1. CoInSn in Pnma: PBEsol+DMFT at 600 K with a fixed double counting, paramagnetic paramagnet's gap by DMFT 0.0 eV, mass enhancement by DMFT 1.39, electronic heat capacity coefficient γ by DMFT, per formula unit 7.9 mJ/(mol K²), largest instantaneous local moment along one axis by DMFT 1.39 μB, paramagnet's largest lasting local moment along one axis by DMFT 0.22 μB
2. TiVP in Pnma: r²SCAN+DMFT at 600 K with a fixed double counting, paramagnetic paramagnet's gap by DMFT 0.0 eV, mass enhancement by DMFT 1.20, electronic heat capacity coefficient γ by DMFT, per formula unit 3.3 mJ/(mol K²), largest instantaneous local moment along one axis by DMFT 1.77 μB, paramagnet's largest lasting local moment along one axis by DMFT 0.10 μB
3. BaNd2Mn2O7 in I4/mmm, double counting: following, bands: pbesol, kelvin: 600: PBEsol+DMFT at 600 K, paramagnetic (remark: 4f levels left out; 4f moments left out) paramagnet's gap by DMFT 0.0 eV, paramagnet's largest lasting local moment along one axis by DMFT 3.86 μB, largest instantaneous local moment along one axis by DMFT 3.989 μB
4. MAX-phase Mn2GaC: r²SCAN+DMFT at 600 K with a fixed double counting, paramagnetic paramagnet's gap by DMFT 0.0 eV, largest instantaneous local moment along one axis by DMFT 2.38 μB
5. ZrNiAl in P-62m: r²SCAN+DMFT at 600 K with a fixed double counting, paramagnetic paramagnet's gap by DMFT 0.0 eV, mass enhancement by DMFT 1.10, electronic heat capacity coefficient γ by DMFT, per formula unit 2.6 mJ/(mol K²), largest instantaneous local moment along one axis by DMFT 1.03 μB, paramagnet's largest lasting local moment along one axis by DMFT 0.00 μB
6. mooihoekite Cu9Fe9S16: PBEsol+DMFT at 600 K with a fixed double counting, paramagnetic paramagnet's gap by DMFT 0.0 eV, largest instantaneous local moment along one axis by DMFT 3.14 μB, paramagnet's largest lasting local moment along one axis by DMFT 2.97 μB
7. Ti8C4O3 in C2/m: r²SCAN+DMFT at 600 K with a fixed double counting, paramagnetic paramagnet's gap by DMFT 0.0 eV, mass enhancement by DMFT 1.15, instantaneous local moment by DMFT 1.515 μB, lasting local moment by DMFT 0.10 μB
8. MgMnTi2O6 in R3, u: 10.0, double counting: following, bands: pbesol, kelvin: 600: PBEsol+DMFT at 600 K with U = 10 eV, paramagnetic paramagnet's gap by DMFT 3.12 eV, paramagnet's largest lasting local moment along one axis by DMFT 4.84 μB, largest instantaneous local moment along one axis by DMFT 4.86 μB
9. La3Mn4Sn4 in Immm: r²SCAN+DMFT at 600 K with a fixed double counting, paramagnetic paramagnet's gap by DMFT 0.0 eV, largest instantaneous local moment along one axis by DMFT 3.84 μB, paramagnet's largest lasting local moment along one axis by DMFT 3.73 μB
10. NiGaSn in Pnma, double counting: fixed, bands: pbesol, kelvin: 600: PBEsol+DMFT at 600 K with a fixed double counting, paramagnetic paramagnet's gap by DMFT 0.0 eV, mass enhancement by DMFT 1.13, electronic heat capacity coefficient γ by DMFT, per formula unit 2.2 mJ/(mol K²), paramagnet's largest lasting local moment along one axis by DMFT 0.04 μB, largest instantaneous local moment along one axis by DMFT 0.96 μB
11. ZrMnB4 in Pbam: PBEsol+DMFT at 600 K with a fixed double counting, paramagnetic paramagnet's gap by DMFT 0.0 eV, mass enhancement by DMFT 1.50, electronic heat capacity coefficient γ by DMFT, per formula unit 7.4 mJ/(mol K²), largest instantaneous local moment along one axis by DMFT 1.95 μB, lasting local moment by DMFT 0.56 μB
12. MgMn6P4 in P-6m2: r²SCAN+DMFT at 600 K with a fixed double counting, paramagnetic paramagnet's gap by DMFT 0.0 eV, largest instantaneous local moment along one axis by DMFT 2.58 μB
13. Mn5Ga in Cmmm: r²SCAN+DMFT at 600 K with a fixed double counting, paramagnetic paramagnet's gap by DMFT 0.0 eV, largest instantaneous local moment along one axis by DMFT 3.44 μB, paramagnet's largest lasting local moment along one axis by DMFT 3.18 μB
14. Cu6CdO8 in Fm-3m, double counting: following, bands: pbesol, kelvin: 600: PBEsol+DMFT at 600 K, paramagnetic paramagnet's gap by DMFT 0.0 eV, mass enhancement by DMFT 2.56, electronic heat capacity coefficient γ by DMFT, per formula unit 42.7 mJ/(mol K²), paramagnet's largest lasting local moment along one axis by DMFT 0.35 μB, largest instantaneous local moment along one axis by DMFT 0.87 μB
15. Ti4NiBi2 in I4/mcm: PBEsol+DMFT at 600 K with a fixed double counting, paramagnetic paramagnet's gap by DMFT 0.0 eV, mass enhancement by DMFT 1.36, electronic heat capacity coefficient γ by DMFT, per formula unit 30.7 mJ/(mol K²), largest instantaneous local moment along one axis by DMFT 1.69 μB, paramagnet's largest lasting local moment along one axis by DMFT 0.32 μB
16. Ti3Ge in I-4: r²SCAN+DMFT at 600 K with a fixed double counting, paramagnetic paramagnet's gap by DMFT 0.0 eV, mass enhancement by DMFT 1.21, electronic heat capacity coefficient γ by DMFT, per formula unit 11.0 mJ/(mol K²), largest instantaneous local moment along one axis by DMFT 1.63 μB, paramagnet's largest lasting local moment along one axis by DMFT 0.16 μB